rev-vdW-DF2//r2SCAN+rVV10 predicts that MoCl5 adsorbed on a full inhibitor layer of butylsilane (bound by SiH3(nBu) → SiC4H11* + ½ H2; 5.6 per nm²), less one molecule per cell, on bare (100) face of TiN (surface cell area 1.78 nm²) (remark: not checked against measurements; the adsorbed precursor is ionized, so this holds only at about one per cell) has a non-dissociative adsorption energy (negative if bound) of -0.92 eV.
transition-state theory on HSE06-D3(BJ)//r2SCAN+rVV10 gives bis(ethylcyclopentadienyl)ruthenium adsorbed on a full inhibitor layer of aniline (bound by aniline + OH* → C6H6N* + H2O; 4.6 per nm²) on hydroxylated monoclinic HfO2(-111), with 2.3 terminal OH and 2.3 bridging OH per nm² (1.31 nm² cell) (remark: not checked against measurements; with estimated vibrations) a log10 of the rate coefficient for molecular desorption in s⁻¹ at 150 °C of 11.8 and a log10 of the rate coefficient for molecular desorption in s⁻¹ at 250 °C of 13.0.
transition-state theory on r2SCAN+rVV10 gives the reaction C2H5S* → C2H4 + SH* at a full inhibitor layer of diethyl sulfide (bound by Et2S → C2H5S* + C2H5*; 2.5 per nm²) on clean Ru(0001) surface (surface cell area 1.57 nm²) (remark: this method missed its lab check on layers' densities and losses; the loss may only thin the layer; the reference surface relaxed to a lower form; with estimated vibrations) a log₁₀ of the net reaction rate per surface site (s⁻¹) at 150 °C, side reactions ignored of -4.4, a log₁₀ of the net reaction rate per surface site (s⁻¹) at 250 °C, side reactions ignored of -1.0, a log₁₀ of the net reaction rate per surface site (s⁻¹) at 350 °C, side reactions ignored of 1.3 and a log₁₀ of the net reaction rate per surface site (s⁻¹) at 450 °C, side reactions ignored of 3.0.
transition-state theory on r2SCAN+rVV10 gives the reaction Ru(EtCp)(NC4H4) → Ru(EtCp)* + NC4H4* (Ru(EtCp)(NC4H4) = (ethylcyclopentadienyl)(pyrrolyl)ruthenium) at a full inhibitor layer of aniline (bound by aniline → C6H6N* + ½ H2; 5.4 per nm²), less one molecule per cell, on clean Cu(111) surface (supercell area 1.48 nm², p_gas = 10 Pa) (remark: not checked against measurements; a higher saddle may lie on the way; a surface atom is drawn up, over an unknown barrier; from a constrained structure, not a true saddle; with estimated vibrations) a log10 of the frequency factor for reaction of the adsorbed molecule in s⁻¹ at 250 °C of 13.4 and a common logarithm of the forward reaction rate coefficient (per second, from the adsorbed state) at 250 °C of -13.7.
rev-vdW-DF2//r2SCAN+rVV10 predicts that the reaction [C4H9S]* + MoO2(acac)2 → acac* + [C4H9S]MoO2(acac) (MoO2(acac)2 = bis(acetylacetonato)dioxomolybdenum) at a full inhibitor layer of butanethiol (bound by BuSH → C4H9S* + ½ H2; 6.1 per nm²) on clean W(110) surface (surface cell area 1.48 nm²) (remark: not checked against measurements; from a constrained structure, not a true saddle; its electronic state is in doubt) has a transition-state energy relative to the separated reactants of 7.94 eV and an activation barrier from the adsorbed state of 8.54 eV.
transition-state theory on ωB97M-V//r2SCAN+rVV10 predicts that tricarbonyl(trimethylenemethane)ruthenium adsorbed on a full inhibitor layer of 1,3-diisopropylimidazol-2-ylidene (bound by IiPr + H* → C9H17N2*; 0.7 per nm²) on a-SiO2 slab with 4.1 surface OH per nm² (supercell area 1.45 nm², p_gas = 10 Pa) (remark: not checked against measurements; one patch of a glass that a learned potential made; the slab has a lower form; with estimated vibrations) has a log10 of the equilibrium fractional coverage of the molecular (non-dissociated) precursor state at 250 °C, ignoring its reactions of -7.6.
r2SCAN+rVV10 gives the reaction butanal → butanal* (bound by its C and its O, with one of the surface's OH pulled off it and onto the C) on Cu2O(100) with 5.6 bridging OH/nm² (model of native copper oxide) (surface cell area 1.43 nm²) a d_C-O (new bond, product state) of 1.42 Å and a d_O-Cu (new bond, product state) of 1.84 Å.
optB88-vdW//r2SCAN+rVV10 gives the reaction Ta(NMe2)5 → Ta(NMe2)4* + NMe2* (Ta(NMe2)5 = pentakis(dimethylamido)tantalum) at a full inhibitor layer of aniline (bound by aniline → C6H6N* + ½ H2; 3.9 per nm²), less one molecule per cell, on bare TaN(100), cubic phase, distorted (surface cell area 1.54 nm²) (remark: not checked against measurements; from a constrained structure, not a true saddle; its electronic state is in doubt; the ideal slab's distortion is peculiar to this cell) a transition-state energy relative to the separated reactants of 1.20 eV, an activation barrier from the adsorbed state of 2.49 eV and a ΔE_TS = E_TS(with inhibitor) − E_TS(without inhibitor), best site on each surface of 3.54 eV.